Crystal  System  Functional  Remark  Quadrupole coupling C_Q of ⁷¹Ga [MHz]  Field-gradient asymmetry η
amorphous oxide with a metal composition of In:Ga:Zn = 1:1:2  Ga atom (with a share of the trapped electrons; neighbours O at 1.86, 1.87 and 1.95 Å; nearest metal In at 2.58 Å; 2.98 Å from the defect) at interstitial H (charge -1; as a hydroxyl; nearest metals Zn at 2.5 Å, Ga at 2.5 Å, Zn at 2.6 Å, Ga at 2.7 Å and Zn at 2.8 Å)  LAK on r²SCAN geometries  such values missed their lab check; a learned potential made the glass; metals trap two of the electrons, and in HSE06 such forms are almost never as stable as charge +1; includes a lasting rearrangement of the glass  19.7  0.59
amorphous In-Ga-O with In:Ga = 2:1  Ga atom (bonded to 5 O; 2.90 Å from the defect) at an O vacancy (charge +2; the missing O was bonded to 2 In and 1 Ga; nearest metals Ga at 2.0 Å, In at 2.3 Å, In at 2.6 Å, Ga at 2.9 Å and Ga at 3.7 Å)  r2SCAN  such values missed their lab check; a learned potential made the glass  10.5  0.87